GGA-PBEsol predicts that a neutral C-on-B antisite defect (C_B) in YRhBC (space group P4/nmm) (32-atom cell) has a density of electronic states g(E) within roughly 0.4 eV on either side of the Fermi level of 0.415 states/eV per atom.
r²SCAN gives Mg4AlSn (space group P4/mmm) a density of electronic states g(E) within roughly 0.4 eV on either side of the Fermi level of 0.330 states/eV per atom.
HSE gives Pd₂Ge (space group P31m) a density of electronic states g(E) within roughly 0.4 eV on either side of the Fermi level of 0.179 states/eV per atom.
HISS predicts that a neutral vacant La site (Va_La) in LaAl₂Si₂ (space group I4/mmm) (45-atom cell) has a density of electronic states g(E) within roughly 0.4 eV on either side of the Fermi level of 0.318 states/eV per atom.